Q: What does LAK give for interstitial H in a heterostructure of amorphous HfO₂ between TiN(111) electrodes carrying 5.2 extra O per square nanometre (0.9 Å from the outermost atomic plane of the electrode at interface 1, 8.6×10¹³ cm⁻²) (remark: one site in one model)?
A: The defect-to-electrode electron transfer (Bader charge analysis) is -0.31 and the Bader partial charge of H is -0.70 e.